Computed values

compound; case; functional; remark; length of the new Mo-H bond in the product [Å]
β-Si3N4(0001) with 6.0 OH and 6.0 NH per nm², carrying the product of O-H* + MoO2(acac)2 → O-MoO2(acac)* + Hacac; reaction MoO2(acac)* + H2 → MoHO2* + Hacac, slab cell with a surface area of 1.50 nm²; r2SCAN+rVV10; the slab has a lower form; 1.72